Relaxed structures from a DFT study of these cases:
- C on O's site with added F near the interface of amorphous HfO2 on amorphous InGaZnO4
- C on O's site near the interface of amorphous HfO2 on amorphous InGaZnO4

They can include metastable forms and reference structures, such as a clean host or a free molecule. Learned potentials proposed many of the starting structures, and made any amorphous part.

A periodic cell (CFGa20Hf40In20O159Zn20, charge +3), relaxed in r2SCAN:
261
Lattice="11 0 0 0 11 0 0 0 26.3517" pbc="T T T"
O 7.951 1.081 0.096
O 6.103 8.398 0.127
In 1.797 9.308 0.272
O 5.295 0.077 0.43
O 4.451 5.66 0.438
Ga 0.878 4.373 0.68
O 10.333 5.544 0.746
O 3.493 8.235 0.684
In 9.638 2.11 0.945
Zn 5.312 2.009 1.009
O 0.27 7.893 1.194
Zn 7.011 7.482 1.594
O 7.669 9.777 1.561
In 1.915 1.052 1.83
O 7.185 5.409 1.753
In 4.94 9.573 1.8
O 0.782 2.847 1.923
In 9.735 9.497 1.937
O 0.807 10.243 1.887
O 1.839 5.415 1.959
Zn 7.361 0.597 2.13
O 3.683 2.196 2.125
Ga 9.041 5.492 2.131
In 3.705 6.558 2.167
O 6.635 2.369 2.448
O 8.77 7.4 2.385
O 9.241 3.65 2.574
Ga 0.749 6.826 2.627
O 9.357 0.786 2.652
O 3.291 10.545 2.657
Zn 2.943 3.799 2.804
O 5.372 7.739 2.776
Zn 6.246 4.158 2.986
O 2.128 7.814 3.301
O 5.855 10.852 3.4
O 4.529 4.83 3.457
Ga 1.841 9.692 3.528
Zn 4.315 1.048 3.648
O 10.471 5.914 3.63
In 0.103 3.827 3.709
Zn 8.256 2.468 3.934
O 1.276 0.639 4.044
O 10.323 9.189 3.999
O 1.964 4.022 4.49
In 10.261 0.288 4.589
In 9.116 7.5 4.61
In 5.855 7.214 4.709
Ga 6.844 10.361 4.829
O 7.521 5.964 4.935
O 7.328 8.649 4.958
O 10.109 2.651 5.062
O 6.838 3.244 5.091
O 8.209 0.614 5.187
O 3.928 6.636 5.159
O 2.645 9.675 5.227
O 3.836 1.962 5.348
In 3.671 4.553 5.502
Ga 3.076 8.054 5.914
In 2.142 0.659 6
Zn 5.566 2.082 6.084
Ga 7.216 4.65 6.205
O 5.963 0.052 6.326
O 0.146 10.623 6.448
O 9.752 7.402 6.626
O 4.793 8.459 6.735
Ga 10.607 3.125 6.785
Zn 0.198 8.689 6.823
O 5.535 5.038 6.945
Ga 7.824 0.891 7.034
O 1.746 7.513 6.991
O 1.065 2.054 7.254
O 9.268 2.083 7.547
O 3.059 4.496 7.523
O 10.977 4.795 7.491
Ga 4.83 10.132 7.473
Zn 5.615 6.989 7.623
O 8.324 4.694 7.668
O 3.13 10.786 7.742
O 6.58 2.119 7.787
Zn 1.64 5.808 7.813
Ga 9.575 6.051 7.834
O 8.551 10.465 7.932
In 10.508 0.338 8.34
Zn 2.242 2.914 8.441
O 7.245 7.261 8.611
Ga 4.747 4.529 8.668
O 0.428 9.222 8.791
In 8.096 3.074 9.148
O 5.74 10.328 9.069
O 4.551 6.378 9.186
In 7.568 9.199 9.206
Ga 2.127 10.051 9.159
Zn 5.44 1.38 9.329
O 4.054 2.895 9.287
O 9.96 6.596 9.635
O 1.242 0.53 9.737
O 1.897 6.09 9.805
O 9.539 1.341 9.941
O 6.297 4.469 9.902
O 3.403 8.962 9.938
Ga 10.671 8.305 10.207
O 1.355 3.158 10.325
Ga 3.257 7.179 10.327
In 6.371 6.524 10.443
O 6.915 1.834 10.508
O 4.203 0.646 10.727
O 9.112 9.269 10.715
Zn 0.141 1.747 10.879
Ga 4.806 9.9 10.889
O 6.336 8.663 11.027
O 8.881 3.817 11.057
Ga 1.475 4.855 11.06
Ga 9.464 5.541 11.14
In 3.238 2.359 11.205
O 1.038 8.236 11.397
In 8.343 0.638 11.459
Zn 6.746 3.386 11.705
O 8.03 6.483 11.818
O 4.414 6.8 11.829
C 1.761 0.591 12.014
O 3.012 4.315 11.979
O 0.048 5.348 12.087
O 10.213 1.085 12.581
In 8.178 8.531 12.58
O 1.701 10.591 12.552
O 4.315 9.654 12.659
Ga 4.281 5.265 12.844
O 7.514 10.5 12.974
O 7.621 2.146 13.104
O 5.908 4.452 13.07
Zn 5.304 8.134 13.15
Ga 0.822 8.276 13.187
F 3.431 2.009 13.344
In 9.538 2.952 13.277
O 10.086 8.778 13.509
Zn 7.354 5.796 13.749
O 1.665 6.633 13.654
O 0.705 3.267 13.93
O 9.252 4.905 13.914
O 6.909 7.686 14.037
Zn 10.153 10.63 13.98
Hf 0.341 5.224 14.248
Zn 3.509 9.975 14.303
Hf 7.176 0.777 14.553
O 4.12 5.556 14.667
O 1.758 8.859 14.758
Hf 2.009 1.878 14.901
O 4.399 8.266 15.071
O 0.508 0.186 15.286
Hf 2.815 7.032 15.333
O 8.813 0.153 15.406
O 5.804 2.083 15.478
O 9.111 2.753 15.497
O 3.176 0.335 15.566
Hf 5.215 4.015 15.576
O 6.989 5.071 15.595
O 5.946 10.535 15.588
O 10.258 6.09 15.807
O 3.234 3.131 15.862
O 1.674 5.411 15.951
Hf 8.893 4.624 16.158
O 0.884 2.254 16.485
Hf 5.814 8.669 16.456
Hf 10.084 1.301 16.568
Hf 1.036 9.68 16.746
Hf 4.778 0.774 16.874
O 7.531 7.867 16.998
O 2.211 7.831 17.128
O 10.64 8.226 17.253
O 5.29 4.303 17.498
O 10.837 4.299 17.502
Hf 0.507 6.365 17.484
Hf 1.975 3.473 17.654
O 4.982 7.305 17.734
O 4.845 9.905 17.832
O 10.444 10.659 17.762
O 8.188 4.728 17.973
O 6.055 1.424 18.233
O 3.545 2.091 18.22
O 2.207 10.392 18.152
O 9.392 1.982 18.321
Hf 6.673 6.097 18.271
Hf 8.907 8.736 18.292
O 2.074 5.297 18.624
O 7.925 10.428 18.752
Hf 3.469 8.544 18.948
O 1.158 2.385 19.11
Hf 5.27 3.19 19.274
Hf 10 3.761 19.306
O 10.562 6.122 19.31
O 8.039 7.204 19.362
Hf 9.746 0.422 19.686
Hf 2.592 0.893 19.74
O 1.626 7.899 19.719
O 5.822 5.287 19.815
Hf 6.541 0.445 20.038
O 9.947 9.079 20.012
O 6.922 2.551 20.313
O 4.641 1.341 20.43
O 3.245 9.995 20.44
O 8.659 4.701 20.45
Hf 1.399 5.896 20.455
O 4.29 7.614 20.541
O 0.619 0.143 20.555
O 9.824 2.217 20.758
O 4.108 3.837 20.791
O 0.4 4.212 20.875
Hf 9.259 6.561 20.969
O 8.276 0.28 21.116
Hf 0.698 9.155 21.134
O 6.119 9.941 21.447
O 2.351 1.939 21.509
Hf 4.693 5.751 21.609
O 0.148 7.066 21.776
Hf 0.471 2.348 21.907
Hf 7.677 3.633 21.88
O 2.594 6.017 22.024
O 8.056 7.807 21.961
Hf 4.249 9.242 22.202
O 6.534 5.241 22.305
Hf 4.195 2.367 22.37
O 2.155 8.75 22.537
Hf 8.006 9.758 22.483
O 10.168 9.549 22.628
O 4.12 0.218 22.83
O 8.935 5.461 22.816
O 6.245 2.485 22.927
O 5.12 7.408 23.034
O 4.186 4.321 23.213
O 8.839 2.844 23.346
O 0.611 0.858 23.46
Hf 1.599 7.039 23.508
O 0.52 3.452 23.563
Hf 7.284 6.723 23.593
O 8.594 0.068 24.098
O 7.256 8.773 24.146
O 3.345 2.131 24.329
Hf 9.739 4.437 24.44
O 4.017 9.257 24.493
Hf 10.477 10.446 24.453
O 6.201 0.329 24.554
Hf 7.372 2.026 24.632
O 0.146 6.057 24.562
O 2.995 6.364 24.733
Hf 4.202 0.228 24.864
O 5.931 5.869 24.896
O 0.705 8.638 24.913
Hf 1.267 2.068 24.999
Hf 4.026 4.341 25.184
O 8.578 6.405 25.187
Hf 4.634 7.442 25.315
O 8.215 3.696 25.617
O 5.604 3.076 25.755
Hf 7.324 10.05 25.82
O 10.763 3.283 25.912
Hf 10.228 7.294 25.875
O 10.912 0.775 25.985
O 2.274 3.724 25.999
O 9.373 9.243 25.96
O 2.453 0.356 26.088
Zn 6.763 4.798 26.32

A periodic cell (CFGa20Hf40In20O159Zn20, charge +2, net moment 1 μB), relaxed in r2SCAN:
261
Lattice="11 0 0 0 11 0 0 0 26.3517" pbc="T T T"
O 7.917 1.074 0.079
O 6.064 8.382 0.121
In 1.75 9.297 0.247
O 5.256 0.07 0.432
O 4.399 5.66 0.438
Ga 0.83 4.358 0.669
O 3.449 8.232 0.686
O 10.296 5.54 0.764
In 9.62 2.078 0.938
Zn 5.294 2.003 1.008
O 0.213 7.896 1.188
O 7.637 9.764 1.544
Zn 6.973 7.47 1.598
O 7.149 5.39 1.748
In 1.9 1.04 1.836
In 4.91 9.561 1.799
O 0.737 2.821 1.907
In 9.704 9.497 1.93
O 0.79 10.234 1.876
O 1.796 5.394 1.952
Zn 7.341 0.59 2.115
O 3.658 2.192 2.119
Ga 9.002 5.48 2.143
In 3.67 6.549 2.181
O 8.73 7.388 2.392
O 6.606 2.357 2.459
O 9.342 0.749 2.633
O 9.21 3.634 2.576
Ga 0.705 6.812 2.605
O 3.277 10.537 2.674
Zn 2.921 3.793 2.806
O 5.34 7.732 2.788
Zn 6.215 4.15 3.002
O 2.092 7.792 3.277
O 5.846 10.845 3.39
O 4.496 4.82 3.458
Ga 1.817 9.669 3.52
Zn 4.319 1.053 3.639
O 10.437 5.905 3.632
In 0.083 3.819 3.699
O 1.269 0.629 4.037
Zn 8.233 2.473 3.953
O 10.311 9.187 3.984
O 1.943 4.009 4.487
In 10.258 0.282 4.588
In 9.1 7.508 4.615
In 5.825 7.25 4.742
Ga 6.852 10.384 4.817
O 7.325 8.67 4.936
O 7.488 5.99 4.968
O 10.094 2.635 5.052
O 6.814 3.267 5.092
O 8.213 0.638 5.186
O 3.903 6.612 5.173
O 2.603 9.635 5.227
O 3.844 1.963 5.336
In 3.65 4.521 5.525
Ga 3.063 8.034 5.942
In 2.156 0.643 5.988
Zn 5.561 2.085 6.109
Ga 7.18 4.666 6.227
O 5.979 0.062 6.314
O 0.154 10.618 6.441
O 9.756 7.436 6.624
O 4.81 8.447 6.707
Ga 10.618 3.118 6.766
Zn 0.228 8.696 6.854
O 5.503 5.015 6.983
O 1.745 7.48 7.025
Ga 7.84 0.896 7.052
O 1.076 2.055 7.207
O 10.976 4.803 7.411
O 3.047 4.4 7.548
Ga 4.879 10.119 7.471
O 9.283 2.1 7.579
O 8.317 4.714 7.67
Zn 5.569 6.963 7.655
O 3.182 10.779 7.708
O 6.592 2.124 7.792
Zn 1.661 5.747 7.819
Ga 9.595 6.051 7.794
O 8.596 10.47 7.916
In 10.566 0.364 8.34
Zn 2.228 2.781 8.528
O 7.218 7.268 8.607
Ga 4.691 4.503 8.729
O 0.511 9.286 8.819
O 5.791 10.339 9.047
In 8.107 3.104 9.151
O 4.508 6.371 9.212
In 7.611 9.198 9.186
Ga 2.215 10.117 9.191
Zn 5.457 1.376 9.374
O 4.038 2.851 9.377
O 1.4 0.666 9.642
O 10.03 6.582 9.58
O 1.924 6.023 9.781
O 6.278 4.472 9.94
O 3.465 8.98 9.941
O 9.637 1.277 9.984
Ga 10.772 8.267 10.177
O 1.305 3.146 10.354
In 6.343 6.548 10.448
Ga 3.179 7.213 10.376
O 6.974 1.857 10.497
O 9.202 9.21 10.665
O 4.337 0.621 10.835
Zn 0.263 1.594 10.964
O 8.927 3.814 11.049
O 6.4 8.696 11.016
Ga 4.855 9.866 10.956
Ga 1.498 4.822 11.067
Ga 9.517 5.54 11.085
In 3.153 2.217 11.288
O 1.186 8.085 11.329
In 8.38 0.675 11.477
Zn 6.741 3.389 11.719
O 8.074 6.469 11.733
O 4.429 6.831 11.828
O 3.032 4.28 11.975
O 0.082 5.399 12.08
O 1.661 10.496 12.354
In 8.262 8.526 12.495
O 10.24 1.094 12.636
C 1.758 0.624 12.696
O 4.333 9.566 12.732
Ga 4.288 5.274 12.791
O 7.559 10.492 12.976
O 7.663 2.148 13.102
O 5.934 4.487 13.104
Ga 0.981 8.37 13.122
In 9.584 2.99 13.252
Zn 5.375 8.131 13.31
F 3.676 2.141 13.432
O 10.208 8.793 13.405
Zn 7.463 5.809 13.682
O 1.744 6.698 13.673
O 0.768 3.348 13.901
O 9.3 4.935 13.913
O 7.047 7.668 13.934
Zn 10.167 10.605 13.989
Hf 0.401 5.297 14.221
Zn 3.614 10.016 14.383
Hf 7.192 0.76 14.543
O 4.161 5.658 14.62
Hf 2.013 1.844 14.759
O 1.847 8.904 14.774
O 0.515 0.182 15.289
O 5.942 2.272 15.34
O 4.508 8.377 15.309
O 8.827 0.175 15.409
Hf 2.888 7.113 15.367
O 9.168 2.79 15.469
Hf 5.328 4.188 15.465
O 3.152 0.342 15.633
O 7.071 5.188 15.601
O 5.853 10.741 15.731
O 10.322 6.129 15.795
O 3.426 3.005 15.881
O 1.753 5.436 15.964
Hf 8.97 4.65 16.153
O 0.925 2.303 16.367
Hf 10.128 1.334 16.541
Hf 4.685 1.315 16.652
Hf 1.073 9.716 16.745
Hf 5.792 8.944 16.819
O 7.444 7.91 17.002
O 2.22 7.849 17.159
O 10.664 8.253 17.218
O 5.334 4.349 17.437
O 10.827 4.312 17.472
Hf 0.546 6.395 17.486
Hf 1.96 3.493 17.606
O 10.508 10.71 17.755
O 4.932 7.395 17.85
O 8.207 4.74 17.958
O 5.976 1.509 18.134
Hf 6.641 6.102 18.213
O 2.266 10.379 18.167
O 9.345 1.991 18.269
O 3.505 2.211 18.267
Hf 8.928 8.691 18.263
O 5.04 9.962 18.436
O 2.057 5.289 18.64
O 7.893 10.369 18.562
O 1.103 2.376 19.027
Hf 3.438 8.556 19.038
Hf 5.253 3.231 19.263
Hf 9.938 3.763 19.267
O 10.526 6.125 19.283
O 8.024 7.188 19.328
Hf 9.654 0.418 19.634
Hf 2.537 0.906 19.72
O 1.57 7.872 19.72
Hf 6.324 0.257 19.819
O 5.771 5.326 19.778
O 9.941 9.107 19.967
O 6.843 2.534 20.272
O 4.564 1.295 20.394
O 8.621 4.701 20.449
Hf 1.337 5.87 20.461
O 0.527 0.201 20.551
O 4.206 7.63 20.634
O 2.987 9.981 20.565
O 9.722 2.203 20.727
O 4.103 3.832 20.807
O 0.339 4.176 20.844
O 8.107 0.183 20.941
Hf 9.214 6.562 20.962
Hf 0.714 9.194 21.111
O 5.994 9.892 21.433
O 2.292 1.969 21.48
Hf 4.648 5.737 21.623
Hf 7.609 3.582 21.82
O 0.098 7.058 21.767
Hf 0.391 2.297 21.872
O 7.989 7.811 21.929
O 2.533 5.98 22.028
O 6.498 5.224 22.282
Hf 4.165 9.231 22.257
Hf 4.149 2.346 22.356
Hf 7.913 9.769 22.425
O 2.072 8.724 22.597
O 10.102 9.569 22.578
O 4.058 0.222 22.843
O 8.898 5.491 22.817
O 6.19 2.472 22.923
O 5.068 7.387 23.073
O 4.143 4.308 23.217
O 8.794 2.822 23.289
O 0.577 0.831 23.437
O 0.454 3.416 23.534
Hf 1.53 7.002 23.504
Hf 7.233 6.719 23.583
O 8.534 0.08 24.044
O 7.207 8.774 24.119
O 3.298 2.129 24.324
Hf 9.692 4.409 24.39
Hf 10.412 10.422 24.41
O 6.152 0.319 24.55
O 3.973 9.259 24.508
Hf 7.341 2.004 24.598
O 0.083 6.027 24.573
O 2.938 6.355 24.735
Hf 4.157 0.235 24.875
O 5.885 5.848 24.895
O 0.634 8.614 24.908
Hf 1.214 2.055 24.978
Hf 3.985 4.324 25.184
O 8.507 6.413 25.197
Hf 4.583 7.419 25.32
O 8.165 3.687 25.558
O 5.559 3.066 25.757
Hf 7.279 10.033 25.803
O 10.859 0.758 25.945
O 10.71 3.276 25.898
Hf 10.166 7.277 25.874
O 9.316 9.239 25.929
O 2.221 3.711 25.983
O 2.408 0.354 26.089
Zn 6.739 4.787 26.308

A periodic cell (CFGa20Hf40In20O159Zn20, net moment 1 μB), relaxed in r2SCAN:
261
Lattice="11 0 0 0 11 0 0 0 26.3517" pbc="T T T"
O 7.93 1.08 0.068
O 6.083 8.37 0.112
In 1.768 9.283 0.256
O 5.262 0.054 0.421
O 4.413 5.651 0.423
Ga 0.828 4.349 0.671
O 10.287 5.522 0.737
O 3.471 8.219 0.677
Zn 5.309 1.992 1.014
In 9.636 2.065 0.959
O 0.24 7.874 1.177
O 7.642 9.77 1.53
Zn 6.989 7.474 1.613
In 1.901 1.027 1.849
O 7.162 5.39 1.76
In 4.925 9.553 1.806
O 0.734 2.809 1.899
O 1.807 5.391 1.931
In 9.712 9.485 1.944
O 0.797 10.22 1.863
Zn 7.363 0.589 2.138
O 3.663 2.178 2.103
Ga 9.017 5.478 2.146
In 3.699 6.531 2.193
O 6.625 2.356 2.447
O 8.758 7.395 2.369
O 9.365 0.713 2.625
O 9.219 3.626 2.575
Ga 0.73 6.806 2.61
O 3.282 10.521 2.665
Zn 2.947 3.784 2.806
O 5.362 7.728 2.794
Zn 6.248 4.141 3.046
O 2.117 7.789 3.267
O 4.513 4.818 3.433
O 5.854 10.841 3.385
Ga 1.823 9.662 3.539
Zn 4.32 1.04 3.644
O 10.449 5.9 3.619
In 0.095 3.809 3.712
O 1.281 0.609 4.032
Zn 8.251 2.477 3.992
O 10.35 9.168 3.98
O 1.962 4.024 4.464
In 10.27 0.263 4.612
In 9.137 7.501 4.65
In 5.847 7.232 4.764
Ga 6.86 10.372 4.817
O 7.351 8.662 4.902
O 10.087 2.61 5.036
O 7.523 5.974 4.986
O 6.813 3.27 5.102
O 8.217 0.631 5.179
O 3.916 6.592 5.172
O 2.635 9.629 5.233
O 3.859 1.964 5.319
In 3.666 4.492 5.544
Ga 3.073 8.017 5.947
In 2.17 0.636 6.007
Zn 5.563 2.076 6.129
O 5.997 0.041 6.319
Ga 7.182 4.662 6.262
O 0.172 10.607 6.448
O 9.754 7.458 6.673
O 4.814 8.431 6.725
Ga 10.6 3.094 6.766
Zn 0.269 8.696 6.943
O 5.499 4.985 7.014
O 1.731 7.428 6.974
Ga 7.838 0.862 7.063
O 1.108 2.099 7.129
O 10.957 4.807 7.333
Ga 4.903 10.1 7.492
O 9.28 2.062 7.576
O 3.048 4.373 7.567
O 8.313 4.677 7.713
Zn 5.532 6.928 7.688
O 3.242 10.848 7.716
O 6.577 2.079 7.829
Zn 1.646 5.712 7.799
Ga 9.586 6.031 7.802
O 8.61 10.416 7.885
In 10.549 0.303 8.365
Zn 2.148 2.796 8.565
O 7.205 7.227 8.617
Ga 4.648 4.48 8.779
O 0.603 9.336 8.874
O 5.851 10.311 9.062
In 8.067 3.042 9.194
In 7.666 9.142 9.189
O 4.492 6.336 9.268
Zn 5.336 1.369 9.367
Ga 2.418 10.369 9.368
O 3.962 2.862 9.487
O 1.293 0.785 9.57
O 10.043 6.561 9.585
O 1.894 6.025 9.746
O 3.503 8.92 9.877
O 9.51 1.268 9.977
O 6.266 4.438 9.974
O 1.098 3.263 10.249
Ga 10.855 8.251 10.157
Ga 3.1 7.226 10.408
O 3.927 0.395 10.47
In 6.324 6.525 10.462
O 6.809 1.804 10.568
O 9.252 9.15 10.666
Zn 0.164 1.68 10.938
Ga 4.879 9.82 10.87
Ga 1.449 4.85 11.048
O 6.424 8.662 11.034
O 8.898 3.79 11.092
Ga 9.493 5.524 11.073
In 2.954 2.122 11.328
O 1.267 8.02 11.333
In 8.302 0.672 11.501
Zn 6.642 3.372 11.746
O 8.056 6.442 11.75
O 4.37 6.871 11.883
O 2.944 4.287 12.006
O 0.045 5.428 12.1
O 1.589 10.483 12.284
In 8.299 8.503 12.498
O 10.199 1.122 12.628
O 4.475 9.746 12.71
C 1.803 0.589 12.756
Ga 4.219 5.28 12.793
O 7.595 10.47 13.03
O 7.623 2.15 13.121
O 5.879 4.496 13.141
Ga 1.029 8.477 13.098
In 9.548 3.014 13.232
Zn 5.382 8.187 13.26
O 10.237 8.802 13.407
F 3.74 2.11 13.486
Zn 7.428 5.824 13.692
O 1.713 6.753 13.706
O 0.736 3.369 13.94
O 9.266 4.942 13.943
O 7.04 7.687 13.935
Zn 10.16 10.627 13.956
Hf 0.381 5.327 14.21
Zn 3.594 10.083 14.322
Hf 7.201 0.762 14.569
O 4.132 5.664 14.635
Hf 2.004 1.819 14.709
O 1.887 8.959 14.778
O 0.487 0.173 15.297
O 4.506 8.405 15.261
O 8.828 0.161 15.439
O 5.956 2.287 15.359
Hf 2.889 7.138 15.358
O 9.138 2.779 15.478
Hf 5.307 4.192 15.451
O 7.051 5.218 15.638
O 3.141 0.343 15.673
O 5.85 10.758 15.75
O 10.307 6.135 15.808
O 3.438 3.026 15.891
O 1.746 5.451 15.971
Hf 8.96 4.645 16.147
O 0.939 2.274 16.367
Hf 10.13 1.336 16.537
Hf 4.671 1.338 16.64
Hf 1.086 9.736 16.736
Hf 5.778 8.941 16.784
O 7.439 7.93 16.994
O 2.221 7.865 17.158
O 10.672 8.267 17.211
O 5.337 4.347 17.441
O 10.83 4.304 17.461
Hf 0.549 6.401 17.472
Hf 1.96 3.495 17.572
O 4.919 7.386 17.812
O 10.517 10.719 17.77
O 8.212 4.734 17.962
O 5.963 1.503 18.138
Hf 6.64 6.093 18.175
Hf 8.932 8.7 18.249
O 2.273 10.384 18.179
O 9.346 1.994 18.277
O 3.502 2.222 18.272
O 5.058 9.937 18.442
O 2.058 5.288 18.633
O 7.91 10.383 18.57
O 1.103 2.384 19.026
Hf 3.442 8.561 19.025
Hf 5.259 3.235 19.255
Hf 9.952 3.761 19.258
O 10.535 6.119 19.276
O 8.034 7.184 19.303
Hf 9.656 0.424 19.633
Hf 2.533 0.916 19.714
O 1.575 7.873 19.718
Hf 6.324 0.253 19.81
O 5.776 5.339 19.762
O 9.943 9.095 19.964
O 6.85 2.539 20.267
O 4.567 1.294 20.395
O 8.633 4.699 20.443
Hf 1.344 5.869 20.45
O 0.529 0.202 20.551
O 4.212 7.63 20.619
O 2.992 9.982 20.564
O 9.721 2.208 20.736
O 4.114 3.834 20.803
O 0.347 4.178 20.845
O 8.107 0.187 20.945
Hf 9.219 6.563 20.943
Hf 0.718 9.193 21.104
O 5.998 9.888 21.43
O 2.297 1.974 21.482
Hf 4.66 5.74 21.609
Hf 7.629 3.576 21.815
O 0.103 7.056 21.759
Hf 0.395 2.304 21.875
O 7.996 7.809 21.917
O 2.543 5.98 22.018
Hf 4.171 9.23 22.249
O 6.508 5.219 22.268
Hf 4.158 2.345 22.351
Hf 7.922 9.767 22.422
O 2.076 8.722 22.592
O 10.11 9.566 22.573
O 4.063 0.22 22.839
O 8.906 5.482 22.805
O 6.199 2.473 22.914
O 5.075 7.382 23.057
O 4.151 4.307 23.211
O 8.802 2.82 23.299
O 0.58 0.829 23.431
O 0.461 3.417 23.534
Hf 1.537 6.999 23.497
Hf 7.243 6.714 23.572
O 8.541 0.07 24.039
O 7.209 8.771 24.108
O 3.304 2.127 24.317
Hf 9.687 4.42 24.403
Hf 10.419 10.415 24.411
O 6.159 0.324 24.544
O 3.988 9.254 24.497
Hf 7.342 2.014 24.604
O 0.093 6.028 24.566
O 2.949 6.353 24.723
Hf 4.163 0.231 24.874
O 5.9 5.847 24.884
O 0.646 8.611 24.904
Hf 1.214 2.047 24.978
Hf 3.983 4.318 25.177
O 8.525 6.414 25.173
Hf 4.599 7.414 25.318
O 8.141 3.712 25.543
O 5.556 3.057 25.752
Hf 7.284 10.034 25.8
O 10.864 0.748 25.937
O 10.702 3.262 25.892
Hf 10.177 7.278 25.874
O 9.322 9.231 25.917
O 2.216 3.711 25.968
O 2.413 0.348 26.077
Zn 6.715 4.791 26.331
